Computed values

Formula, Symmetry, System, Method, Remark, Result
β-N4Si3, -, "Rh_{Si}, net spin 1 μB at charge -4 and 0 μB at charge -5", DFT-HSE06, an unsure charge correction; such values missed their lab check, "Franck–Condon energy EFC in final charge state -4, from the ground-state geometry of initial charge state -5 0.86 eV; mean number of phonons emitted (Huang–Rhys factor) on relaxing in charge state -4 from the charge -5 geometry 21; effective harmonic phonon energy of the q = -4 potential energy curve in the -4/-5 configuration coordinate diagram 34 meV; Franck–Condon energy EFC in final charge state -5, from the ground-state geometry of initial charge state -4 0.97 eV; mean number of phonons emitted (Huang–Rhys factor) on relaxing in charge state -5 from the charge -4 geometry 19; effective harmonic phonon energy of the q = -5 potential energy curve in the -4/-5 configuration coordinate diagram 44 meV"
m-HfO2, -, "P_{Hf}, net spin 0 μB at charge +1 and 1 μB at charge 0, in a metastable form at charge 0", DFT-HSE06, one charge is never the lowest (negative U); such values missed their lab check, "Franck–Condon energy EFC in final charge state +1, from the ground-state geometry of initial charge state 0 1.29 eV; mean number of phonons emitted (Huang–Rhys factor) on relaxing in charge state +1 from the charge 0 geometry 41; effective harmonic phonon energy of the q = +1 potential energy curve in the +1/0 configuration coordinate diagram 27 meV; effective harmonic phonon energy of the q = 0 potential energy curve in the +1/0 configuration coordinate diagram 25 meV"
4H-CSi, -, "Be_{C}, on the quasi-cubic site of C, net spin 2 μB at charge 0 and 1 μB at charge -1", DFT-HSE06, the same atoms are lower as another defect; the spin is unsure; such values missed their lab check, "Franck–Condon energy EFC in final charge state 0, from the ground-state geometry of initial charge state -1 0.43 eV; mean number of phonons emitted (Huang–Rhys factor) on relaxing in charge state 0 from the charge -1 geometry 7.1; effective harmonic phonon energy of the q = 0 potential energy curve in the 0/-1 configuration coordinate diagram 53 meV; Franck–Condon energy EFC in final charge state -1, from the ground-state geometry of initial charge state 0 0.44 eV; mean number of phonons emitted (Huang–Rhys factor) on relaxing in charge state -1 from the charge 0 geometry 7.1; effective harmonic phonon energy of the q = -1 potential energy curve in the 0/-1 configuration coordinate diagram 55 meV"
low quartz (O2Si), -, "P_{O}, net spin 1 μB at charge +2 and 2 μB at charge +1, in a metastable form at charge +2", DFT-r2SCAN, it has rearranged away from the named sites; the spin is unsure; a lower electronic state was found; such values missed their lab check, "Franck–Condon energy EFC in final charge state +1, from the ground-state geometry of initial charge state +2 2.79 eV"
diamond cubic Si, "Fd-3m, no. 227", "Sc_{Si}, net spin 0 μB at charge +1 and 1 μB at charge 0, in a metastable form at charge +1", DD-r2SCAN, one charge would lose its carrier to a band; from an extrapolated curve; such values missed their lab check, "Franck–Condon energy EFC in final charge state +1, from the ground-state geometry of initial charge state 0 0.25 eV; mean number of phonons emitted (Huang–Rhys factor) on relaxing in charge state +1 from the charge 0 geometry 20"
GaInO4Zn, "P2/m, no. 10", "P_{O}, with its cations ordered, on the O site with 2 Ga + 2 Zn neighbours at a mean 2.03 Å, net spin 1 μB at charge +2 and 0 μB at charge +1", DD-r2SCAN, one charge is never the lowest (negative U); such values missed their lab check, "Franck–Condon energy EFC in final charge state +2, from the ground-state geometry of initial charge state +1 0.99 eV; mean number of phonons emitted (Huang–Rhys factor) on relaxing in charge state +2 from the charge +1 geometry 35; effective harmonic phonon energy of the q = +2 potential energy curve in the +2/+1 configuration coordinate diagram 24 meV; Franck–Condon energy EFC in final charge state +1, from the ground-state geometry of initial charge state +2 1.09 eV; mean number of phonons emitted (Huang–Rhys factor) on relaxing in charge state +1 from the charge +2 geometry 36; effective harmonic phonon energy of the q = +1 potential energy curve in the +2/+1 configuration coordinate diagram 25 meV"
beta-Ga2O3, -, "V_{O}-H_{i} complex, on the O site with 3 Ga neighbours at a mean 1.91 Å, net spin 0 μB at charge +3 and 1 μB at charge +2, in a metastable form at charge +3", DD-r2SCAN, it has rearranged away from the named sites; one charge is never the lowest (negative U); the pair isn't bound at some charges; such values missed their lab check, "Franck–Condon energy EFC in final charge state +3, from the ground-state geometry of initial charge state +2 1.96 eV"
baddeleyite (O2Zr), -, "Ca_{Zr}, net spin 0 μB at charge 0 and 1 μB at charge -1", HISS, one charge is never the lowest (negative U); such values missed their lab check, "Franck–Condon energy EFC in final charge state -1, from the ground-state geometry of initial charge state 0 4.17 eV"
α-Al2O3, "R-3c, no. 167", "H_{i}, net spin 0 μB at charge +1 and 1 μB at charge 0", HISS, one charge is never the lowest (negative U); such values missed their lab check, "Franck–Condon energy EFC in final charge state +1, from the ground-state geometry of initial charge state 0 4.64 eV"